Calculated properties

one-shot HSE06 on r2SCAN+rVV10 orbitals and geometries run on free-standing (001) slab of polar orthorhombic (Pca21) HfO2 with 6 cation layers, polar axis c, each 1 by 2 cell of 52 Å² takes up 2 OH⁻ on the positive face and as many H⁺ on the negative, and has 1 O vacancy plus mid-film doping with 2 La for Hf (remark: not checked against measurements; the doped film is only metastable) finished: energy to incorporate lanthanum from hexagonal La2O3 while expelling monoclinic HfO2 = 0.077 eV per La
r2SCAN+rVV10 run on free-standing (100) slab of polar orthorhombic (Pca21) Hf0.5Zr0.5O2 with 6 cation layers, polar axis c, Hf and Zr in alternate planes, 1×2 cell, bare, doped with 2 La for Hf and 1 O vacancy per 51 Å² cell, dopants in the second cation layer at the face with the lower vacuum level before doping (remark: not checked against measurements) finished: energy to incorporate lanthanum from hexagonal La2O3 while expelling monoclinic HfO2 = 0.746 eV per La, doping-induced change in the vacuum-level step (face with the higher undoped vacuum level minus face with the lower) = 0.88 eV